{"compound": "Sr2MoCrO6", "space_group": "P4/mmm", "system": "ε_biax = -1% in the (001) plane", "method": "DFT-LDA", "remark": "not the ground state", "unit cell dimension a [angstrom]": 3.830, "c [angstrom]": 7.689, "density [g/cm^3]": 6.170, "average nearest-neighbor distance [angstrom]": 2.046, "min. Mo–1NN distance [angstrom]": 1.915, "longest Mo bond length in the first coordination shell [angstrom]": 1.947}